Calculated properties

We ran r2SCAN+rVV10 on triclinic Na$_{2}$Mo$_{3}$Te$_{4}$ (P$\bar{1}$) and found that its rigidity modulus is 19 GPa and its tensile modulus is 47 GPa.

When rhombohedral CsScTe$_{2}$ (R$\bar{3}$m) is calculated with HSE06, the theoretical minimum direct band gap is 2.15 eV.

We ran r2SCAN+U on tetragonal NaMn$_{5}$Al$_{4}$Si$_{5}$O$_{20}$(AsO$_{4}$) (I$\bar{4}$c2) (remark: the magnetic order is undecided) and found that its net magnetic moment μ is 0.12 μ_B/atom.

When the (110) surface of RhPO4 (Pnma) is calculated with r2SCAN, the surface energy per unit area is 1.32 J m⁻².

When antiperovskite La$_{3}$SnN is calculated with r2SCAN, the B$_{0}$ is 75 GPa.

We ran r2SCAN+rVV10 on the orthorhombic Ba$_{2}$SrAs$_{4}$ (100) surface (Fdd2) and found that its surface energy per unit area is 0.62 J m⁻².

When rhombohedral K$_{2}$NaY$_{5}$Bi$_{4}$Se$_{2}$ (R$\bar{3}$m) is calculated with r2SCAN+rVV10, the net magnetic moment μ is 0.00 μ_B/atom.

As measured, Fe2Mo3O12 (P21/c) has a formation enthalpy of -2937 kJ/mol. When rhombohedral Fe$_{2}$Mo$_{3}$O$_{12}$ (R$\bar{3}$c) is calculated with r2SCAN+U, the formation energy from the elements is -1.85 eV/atom.